DFT results

formula  symmetry  theory  result
YRu2Al2B  P4/mmm  r2SCAN  aluminum electric field gradient (Vzz) -1.03 ×10²¹ V/m²; EFG asymmetry (Al) 0.00; magnitude of the Al quadrupole coupling constant 3.66 MHz; highest pure quadrupole resonance frequency of aluminum 1.10 MHz; boron electric field gradient (Vzz) 1.56 ×10²¹ V/m²; EFG asymmetry (B) 0.00
Y2Pt4Al3Si  P-4m2  r2SCAN  unscreened plasma energy of the conduction electrons 3.89 eV; minimum unscreened plasma energy over polarizations 2.38 eV; first (lowest) plasmon energy 17.38 eV; plasmonic figure of merit −ε′/ε″ at 633 nm 0.58; absorptance averaged over the solar spectrum in the opaque limit 39 %; visible transmittance T_vis at a film thickness of 10 nm 36 %
Y3AgAu2Zn2In  Amm2  r2SCAN  average volume per atom 21.4 A^3/atom
RbNp(AsO4)2  R-3  r2SCAN  average volume per atom 17.5 A^3/atom
Pd2Au3Sn2  C2/m  r2SCAN  absorptive part of the interband relative permittivity at 0.5 eV 95; absorptive part of the interband relative permittivity at 0.75 eV 78; absorptive part of the interband relative permittivity at 1 eV 49; absorptive part of the interband relative permittivity at 1.25 eV 37; absorptive part of the interband relative permittivity at 1.5 eV 27; absorptive part of the interband relative permittivity at 2 eV 15
Sc4RuGa3  P4/mmm  r2SCAN  lightness in the CIE L*a*b* color space 80; a* 2; CIELAB b* 0.00; chroma (C*ab) 2
Y4PtIn  F-43m  r2SCAN  nearest-neighbour bond length d(Y–Pt) 2.86 Å; distance between nearest indium atoms 3.25 Å; nearest-neighbour bond length d(Y–In) 3.26 Å
SrPt2Al  R-3m  r2SCAN  absorptive part of the interband relative permittivity at 0.5 eV 65; absorptive part of the interband relative permittivity at 0.75 eV 43; absorptive part of the interband relative permittivity at 1 eV 40; absorptive part of the interband relative permittivity at 1.25 eV 31; absorptive part of the interband relative permittivity at 1.5 eV 20; absorptive part of the interband relative permittivity at 2 eV 12
ZnMn2(PO4)2  C2/c  r2SCAN+U  CBM effective mass 0.48 m_e
Sr2CaAgN  P4/mmm  r2SCAN+rVV10  absorptive part of the interband relative permittivity at 3 eV 9.0; absorptive part of the interband relative permittivity at 5 eV 3.0
Rb2K2Hg2O  C2/m  r2SCAN  bandwidth of hyperbolic dispersion 0.86 eV; average interband ε₂ between 800 and 2500 nm 7.7
MgNi(OH)2Cl2  P3m1  r2SCAN+U+rVV10  magnitude of the Ni quadrupole coupling constant 0.546 MHz; highest pure quadrupole resonance frequency of nickel 0.273 MHz
RbAgCdBr4  P21/m  r2SCAN+rVV10  calculated minimum direct energy gap 2.77 eV
Li2SnP2O7  P-1  r2SCAN  average atomic basin volume of lithium from Bader analysis 3.3 Å3; average atomic basin volume of tin from Bader analysis 20.9 Å3; average atomic basin volume of phosphorus from Bader analysis 2.8 Å3; average atomic basin volume of oxygen from Bader analysis 16.5 Å3
Ca2Ga3Al  Cm  r2SCAN  per-atom electron population of the occupied Ga(4s) states 1.2; barycentre of the filled part of the Ga 4s band referenced to the Fermi energy -6.87 eV; per-atom electron population of the occupied Ga(4p) states 2.6; barycentre of the filled part of the Ga 4p band referenced to the Fermi energy -2.97 eV; per-atom electron population of the occupied Al(3p) states 2.4; barycentre of the filled part of the Al 3p band referenced to the Fermi energy -3.16 eV
Mg3Ni2CuIn3  P-62m  r2SCAN  unscreened plasma energy of the conduction electrons 4.87 eV; minimum unscreened plasma energy over polarizations 4.65 eV; first (lowest) plasmon energy 12.17 eV; plasmonic figure of merit −ε′/ε″ at 633 nm 0.00; absorptance averaged over the solar spectrum in the opaque limit 34 %; visible transmittance T_vis at a film thickness of 10 nm 17 %
AuRhS2  C2/c  r2SCAN  rhodium electric field gradient (Vzz) 8.22 ×10²¹ V/m²; EFG asymmetry (Rh) 0.77; sulfur electric field gradient (Vzz) 4.18 ×10²¹ V/m²; EFG asymmetry (S) 0.47; magnitude of the S quadrupole coupling constant 7.01 MHz; highest pure quadrupole resonance frequency of sulfur 3.63 MHz
CaAgGa  Pnma  r2SCAN  lightness in the CIE L*a*b* color space 83; a* -3; CIELAB b* -1; chroma (C*ab) 3
Rh5Zn2Sn  I4/mmm  r2SCAN  average atomic basin volume of rhodium from Bader analysis 15.7 Å3; average atomic basin volume of zinc from Bader analysis 10.7 Å3; average atomic basin volume of tin from Bader analysis 13.9 Å3
CoNi  Pmma  r2SCAN  absorptive part of the interband relative permittivity at 0.5 eV 25; absorptive part of the interband relative permittivity at 0.75 eV 29; absorptive part of the interband relative permittivity at 1 eV 35; absorptive part of the interband relative permittivity at 1.25 eV 41; absorptive part of the interband relative permittivity at 1.5 eV 43; absorptive part of the interband relative permittivity at 2 eV 29
V4Ru4Rh5  I4/m  r2SCAN  real part ε1 of the complex permittivity for 633 nm light -7.5; imaginary dielectric function ε2(633 nm) 51
Mg2Pd5SnSi2  P4/mbm  r2SCAN  ρλ figure of merit along the worst transport axis 22.9 ×10⁻¹⁶ Ω m²
NaNiAl3Cl12  P21/c  r2SCAN+U+rVV10  nearest-neighbour bond length d(Al–Cl) 2.12 Å; nearest-neighbour bond length d(Ni–Cl) 2.40 Å; nearest-neighbour bond length d(Na–Cl) 2.78 Å
PdAu7  Fm-3m  r2SCAN  average atomic basin volume of palladium from Bader analysis 15.6 Å3; average atomic basin volume of gold from Bader analysis 17.4 Å3